Ti2AlN [P6_3/mmc], MAX-phase structure, in shear on (0001) along [1-100], other stresses relaxed / r2SCAN / distance between the Ti-Al neighbours that the load stretches most (at 12.7% shear strain): 3.227 Å / distance between the Ti-Al neighbours that the load stretches most (at 13.1% shear strain): 3.254 Å / distance between the Ti-Al neighbours that the load stretches most (at 13.6% shear strain): 3.283 Å / distance between the Ti-Al neighbours that the load stretches most (at 14% shear strain): 3.322 Å